## In2YKI6 (R3)
LAK results
remark: doubtful: it includes the strain energy of another functional's geometry
formation energy: -1.39 eV per atom

## MgNa2GeS4 (I-42m)
PBEsol+D3 results
formation energy: -1.10 eV per atom

## Sn2NiCu4Ag (Pm)
PBEsol results
formation energy: -0.02 eV per atom

## CSi4 (I41/amd)
LDA results
remark: doubtful: it includes the strain energy of another functional's geometry
formation energy: 0.24 eV per atom

## Ag3TlGa2Se6 (C2/m)
HSE06 results
remark: doubtful: it includes the strain energy of another functional's geometry
formation energy: -0.28 eV per atom

## Mo8Nb (I4/mmm)
MACE-MPA-0 (machine-learned potential) results
formation energy: -0.04 eV per atom

## Pb2KRbP2 (P3m1)
HSE06 results
formation energy: -0.31 eV per atom

## Pt2Cr (Immm)
AM05 results
remark: not the ground state; doubtful: it includes the strain energy of another functional's geometry
formation energy: -0.20 eV per atom

## CaNa2Br4 (I4/mmm)
PBEsol results
formation energy: -1.75 eV per atom

## PtSn2HfSe8 (P2/m)
PET-OMat-S+D3(BJ) (machine-learned potential) results
formation energy: -0.57 eV per atom

## CuGeBi2 (I-42d)
LDA results
remark: doubtful: it includes the strain energy of another functional's geometry
formation energy: 0.39 eV per atom

## Cu2Ni3Co (P3m1)
MACE-MPA-0 (machine-learned potential) results
formation energy: 0.00 eV per atom

## Mo2V4Zr2Si3Ge (C2)
r2SCAN results
formation energy: -0.37 eV per atom

## WSeS (C2/m), C2/m order with 65% unlike pairs
r2SCAN+D3(BJ) results
formation energy: -0.80 eV per atom

## V4CrRu (P4/mmm)
RPA@r2SCAN results
formation energy: -0.23 eV per atom

## C2H6IBi (Pbca)
PET-OMAD-S+D3(BJ) (machine-learned potential) results
formation energy: -0.16 eV per atom

## AgCuS3 (C2)
PBEsol results
formation energy: 0.10 eV per atom

## PbSnSeTe (I-4m2)
PBEsol results
formation energy: -0.38 eV per atom

## Ni3Co (I4/mmm)
r2SCAN+rVV10 results
formation energy: 0.00 eV per atom

## InAg2Sb (P4/mmm)
r2SCAN results
formation energy: 0.16 eV per atom

## Al3ScP4S12Se4 (P1)
SevenNet-0+D3(BJ) (machine-learned potential) results
formation energy: -0.66 eV per atom

## Ba2PtFeZn6 (Fm-3m)
r2SCAN results
formation energy: -0.22 eV per atom

## AuSr2SbO6 (C2/m)
PBEsol results
formation energy: -1.91 eV per atom

## Cd4RhLa2Ge2 (I4/mmm)
MACE-MPA-0 (machine-learned potential) results
formation energy: -0.42 eV per atom